[DFT-PBE] monoclinic NbW2GeSi5 [Cm]: average of the 10 shortest interatomic distances from the Nb site = 2.684 Å
[DFT-r2SCAN] monoclinic NbW3GeSi7 [Cm]: average of the 10 shortest interatomic distances from the Nb site = 2.677 Å